Calculated properties

MoTi (space group Cmm2) by PET-OMAD-S (machine-learned potential) -> E_form -0.1 eV per atom
Ir4P4S3Te (space group R3) by HSE -> E_form -0.8 eV per atom
Al3BAs4 (space group Amm2) by DFT-LDA -> E_form -0.2 eV per atom
AuHf2Ta (space group P4/mmm) by HSE (remark: doubtful: it relaxed to a cell whose proportions differ from the given one's by over 8%) -> E_form -0.2 eV per atom
In2Al2PSbAs2 (space group Pm) by r2SCAN+SOC -> E_form -0.4 eV per atom
Mg3Se4V (space group P-43m) by PET-OMat-S (machine-learned potential) -> E_form -0.9 eV per atom
HfN2TiZr2 (space group Amm2) by HSE (remark: doubtful: it includes the strain energy of another functional's geometry) -> E_form -1.3 eV per atom
CuMgP (space group P4/nmm) by GGA-PBEsol -> E_form -0.5 eV per atom